Q: What does the Bethe-Salpeter equation for an X-ray absorption spectrum (on r2SCAN's bands) give for (NO2)H4F5 in C2?
A: The N K-edge XANES first-peak cross section (BSE) is 14.814 Mb.